Calculated properties

| formula | space group | system | functional | remark | result |
|---|---|---|---|---|---|
| MgO | Fm-3m | Re on Mg's site, net spin 3 μB at charge +2 and 2 μB at charge +1 | DD-r²SCAN | - | total mass-weighted distortion ΔQ (+2/+1) 1.08 amu^½ Å; largest single-atom relaxation between charge states +2 and +1 0.10 Å |
| 4H-SiC | P6₃mc, #186 | F–C defect pair (FC–CSi), on a hexagonal Si lattice site and a quasi-cubic C lattice site, total spin moment 1 μB in the 0 charge state and 0 μB in the -1 charge state | DD-r²SCAN | - | total mass-weighted distortion ΔQ (0/-1) 1.22 amu^½ Å; largest single-atom relaxation between charge states 0 and -1 0.24 Å |
| wurtzite ZnO | P6₃mc, #186 | Zn-site Ir (IrZn), net magnetization 0 μB (q = +3), 1 μB (q = +2) | DFT-HSE06 | - | total mass-weighted distortion ΔQ (+3/+2) 3.37 amu^½ Å; largest single-atom relaxation between charge states +3 and +2 0.21 Å |
| O vacancy near the interface of an amorphous SiO₂ layer on a MoS₂ monolayer | - | d = 3.5 Å from interface 2 into a-SiO₂, local coordination 2 × Si | HSE06+D3(BJ) | one site in one model; includes a wider rearrangement of the stack; not converged with the cell's size; this method missed its lab check; includes rebonding | mass-weighted distortion ΔQ (+2/0) 18.2 amu^½ Å |
| C | Fd-3m, #227 | H–Al defect pair (Hᵢ–Al_C), net magnetization 0 μB (q = 0), 1 μB (q = -1) | DFT-r2SCAN | the pair isn't bound at some charges | total mass-weighted distortion ΔQ (0/-1) 2.69 amu^½ Å; largest single-atom relaxation between charge states 0 and -1 1.09 Å |
| diamond cubic Si | - | S–Pt defect pair (SSi–PtSi), net magnetization 0 μB (q = +2), 1 μB (q = +1) | DFT-HSE06 | - | total mass-weighted distortion ΔQ (+2/+1) 1.47 amu^½ Å; largest single-atom relaxation between charge states +2 and +1 0.10 Å |
| α-Al₂O₃ | - | O-site As (AsO), spin magnetic moments of 0 and 1 μB in charge states +3 and +2, respectively, metastable in charge state +2 | HISS | it has rearranged away from the named sites; one charge is never the lowest (negative U) | total mass-weighted distortion ΔQ (+3/+2) 3.52 amu^½ Å; largest single-atom relaxation between charge states +3 and +2 0.33 Å |
| HfO₂ | Pca2₁, #29 | O-site N (NO), O site type: 4 × Hf at mean 2.18 Å, spin polarization 0 μB at q = +5 and 1 μB at q = +4, metastable minimum used for q = +4 | DD-r²SCAN | it has rearranged away from the named sites; one charge is never the lowest (negative U); an unsure charge correction; a lower structure may be missing | total mass-weighted distortion ΔQ (+5/+4) 6.06 amu^½ Å; largest single-atom relaxation between charge states +5 and +4 0.31 Å |
| hexagonal La₂O₃ | - | O-site C (CO), net magnetization 1 μB (q = -1), 0 μB (q = -2) | DFT-r2SCAN | - | total mass-weighted distortion ΔQ (-1/-2) 2.06 amu^½ Å; largest single-atom relaxation between charge states -1 and -2 0.06 Å |
| H interstitial near the 4H-SiC(11-20)/nitrided SiO₂ interface | - | 0.2 Å into the 4H-SiC from interface 1, bonded to 1 N at charge +1, bonded to 1 Si at charge -1 | DFT-HSE06 | one site in one model; this method missed its lab check; includes rebonding | mass-weighted distortion ΔQ (+1/-1) 3.8 amu^½ Å |
| low quartz (SiO₂) | - | interstitial B atom (Bᵢ), spin magnetic moments of 1 and 0 μB in charge states 0 and -1, respectively, metastable in charge state -1 | HISS | one charge is never the lowest (negative U) | total mass-weighted distortion ΔQ (0/-1) 7.29 amu^½ Å; largest single-atom relaxation between charge states 0 and -1 0.78 Å |
| rutile GeO₂ | - | Ge-site Ir (IrGe), net magnetization 1 μB (q = 0), 0 μB (q = -1) | DFT-HSE06 | - | total mass-weighted distortion ΔQ (0/-1) 0.80 amu^½ Å; largest single-atom relaxation between charge states 0 and -1 0.06 Å |